First-principles data

hybrid DFT (HSE06) run on Si, V_Si-V_Si pair, charge -1, spin 1/2, about Cs symmetry, nucleus: Si with 3 Si at 2.34 to 2.35 Å, 5.89 Å from the atom with the most spin (remark: the ground state is unsure; may not be the lowest state of this charge; may be spin-contaminated; not the lowest state that a search found) finished: net unpaired spin inside the atomic Voronoi polyhedron = -0.466 electrons, l = 0 projected spin population in the atom's PAW sphere = -0.038 electrons, p-projected spin magnetization within the atom's PAW sphere = -0.155 electrons, d-orbital spin population in the atom's PAW sphere = 0.002 electrons